First-principles data

At the r²SCAN level, the recoil ejection of Ta from the surface of pristine TaC(100) (Ta knocked outward at 0° to the surface normal, starting 0.18 Å below the highest atom, 5 Ta-C bonds to the substrate, 0.79 nm² supercell at 0 K) shows a mean length of its Ta-C bonds to the surface (before the kick) of 2.21 Å, a Bader charge of the kicked Ta (before the kick) of 1.86 e and a mean Bader charge of the C bonded to it (before the kick) of -1.84 e.